When the reaction AlFI* → AlI* + F* on Al-terminated Al3Ta(110) is calculated with RPBE//rev-vdW-DF2 (remark: this method puts whole depositions too far uphill; the surface itself rearranges), the reaction energy (each species adsorbed separately) is 0.60 eV. We ran r²SCAN+rVV10//rev-vdW-DF2 on the reaction Rh(EtCp)(cod)* + H* → Rh(cod)* + EtCpH* on Rh(111) (EtCpH: 1-ethylcyclopentadiene, cod: 1,5-cyclooctadiene) (remark: this method puts whole depositions too far uphill; the slab's lower magnetic state isn't used) and found that its reaction energy (each species adsorbed separately) is -1.61 eV. We ran rev-vdW-DF2 on the reaction Ru(cyclo[CH2CHCHCHCHCH])(PhEt)* → Ru(PhEt)* + cyclo[CH2CHCHCHCHCH]* on Ru(10-15) (PhEt: ethylbenzene) (remark: this method puts whole depositions too far uphill) and found that its reaction energy (each species adsorbed separately) is -0.79 eV. When the reaction Ru(PhEt)(Et-chd) → Ru(PhEt)* + Et-chd (Ru(PhEt)(Et-chd) = (1-ethyl-1,4-cyclohexadiene)(ethylbenzene)ruthenium) at a full inhibitor layer of acetic acid (bound by AcOH + OH* → C2H3O2* + H2O; 3.4 per nm²), less one molecule per cell, on amorphous SiO2 with 4.1 OH per nm² (1.45 nm² cell) is calculated with r²SCAN+rVV10 (remark: not checked against measurements; one patch of a glass that a learned potential made; the separated products may be too high; the slab has a lower form), the reaction energy (from the separated reactants to the separated products) is 1.06 eV. We ran RPBE//rev-vdW-DF2 on the dissociation of adsorbed AlHCl into adsorbed AlCl and H on the Al/Ni-terminated NiAl(110) surface (remark: this method puts whole depositions too far uphill) and found that its reaction energy (each species adsorbed separately) is -0.15 eV. We ran RPBE//rev-vdW-DF2 on the reaction CH3OH* → CH3* + OH* on Ru/Si-terminated CsCl-type RuSi(110) (remark: not checked against measurements) and found that its reaction energy (each species adsorbed separately) is -0.37 eV. We ran RPBE//rev-vdW-DF2 on the reaction CH3CHC(O)CCHC* → CH2CHC(O)CCHC* + H* on Mo(110) (remark: not checked against measurements) and found that its reaction energy (each species adsorbed separately) is -0.31 eV. We ran rev-vdW-DF2 on the decomposition of surface-bound SiH3SiHSiH3 to surface-bound SiH3SiH and SiH3 on silicon-terminated tetragonal MoSi2(112) (remark: not checked against measurements) and found that its reaction energy (each species adsorbed separately) is -0.49 eV. We ran r²SCAN+rVV10//rev-vdW-DF2 on the reaction IrO(hfac)* → Ir(hfac)* + O* on Ir(211) (hfac: hexafluoroacetylacetonate) (remark: this method puts whole depositions too far uphill) and found that its reaction energy (each species adsorbed separately) is -0.76 eV. When the reaction cyclo[C(CH2CH3)(SiCl)CHCHCHCH]* → cyclo[C(CH2CH3)(Si)CHCHCHCH]* + Cl* on Si-terminated CoSi2(111) is calculated with r²SCAN+rVV10//rev-vdW-DF2 (remark: not checked against measurements), the reaction energy (each species adsorbed separately) is -0.13 eV. When the reaction Si-OH + NH3 → Si-NH2 + H2O of one molecule with one Si-OH bond in SiO2 glass with six Si atoms per OH group (represented by Si36O75H6) (average of 3 typical bonds) is calculated with rev-vdW-DF2 on r²SCAN+rVV10 geometries (remark: the same calculation in r2SCAN+rVV10 missed its lab check on reaction energies; the glass is a bond-switching model), the reaction energy (from the free gas and the empty glass, with the by-product removed to the gas, negative if favourable) is 0.44 eV. We ran optB88-vdW//rev-vdW-DF2 on the reaction HN(CH3)2* → N(CH3)2* + H* on Cu(111) (remark: not checked against measurements) and found that its reaction energy (each species adsorbed separately) is 0.76 eV. When the reaction cyclo[CH2CH2CH2CH2CH2CH]* → cyclo[CH2CH2CH2CH2CHCH]* + H* on N/Ti-terminated TiN(100) is calculated with optB88-vdW//rev-vdW-DF2 (remark: not checked against measurements), the reaction energy (each species adsorbed separately) is 0.57 eV. We ran optB88-vdW//r²SCAN+rVV10 on the reaction [C4H9S]* + HfCl4 → Cl* + [C4H9S]HfCl3 at a full inhibitor layer of butanethiol (bound by BuSH + OH* → C4H9S* + H2O; 3.0 per nm²) on hydroxylated m-ZrO2(-111) with 4.5 bridging OH/nm² (A = 1.33 nm² per cell) (remark: not checked against measurements) and found that its reaction energy (from the separated reactants to the separated products) is 0.99 eV. We ran HSE06-D3(BJ)//r²SCAN+rVV10 on the reaction F* + Hf(NMe2)4 → NMe2* + HfF(NMe2)3 (Hf(NMe2)4 = tetrakis(dimethylamido)hafnium) on a-Si3N4 surface at coverages of 4.3 nm⁻² for F and 4.3 nm⁻² for NH (A = 1.16 nm² per cell) (remark: not checked against measurements; its edge-sharing tetrahedra may be unusually reactive; one patch of a glass that a learned potential made; the slab has a lower form) and found that its reaction energy (from the separated reactants to the separated products) is -0.54 eV. When the reaction Al(acac)* → Al* + acac* on Co(0001) (acac: acetylacetonate) is calculated with optB88-vdW//rev-vdW-DF2 (remark: this method puts whole depositions too far uphill), the reaction energy (each species adsorbed separately) is 1.45 eV.